Calculated properties

alpha-quartz GeO2 in P3121, Ti on Ge's site, charge +1, spin 1/2, about C1 symmetry, nucleus: Ge with 4 O at 1.71 to 1.85 Å, 1.85 Å from the atom with the most spin / HSE (remark: a lower, rearranged state exists; the isotropic part lacks core polarization) / ⁷³Ge A-tensor principal component with the smallest absolute value: 11.1 MHz / intermediate-magnitude principal value of the ⁷³Ge hyperfine tensor: 11.5 MHz / principal ⁷³Ge HFCC of greatest magnitude: 12.4 MHz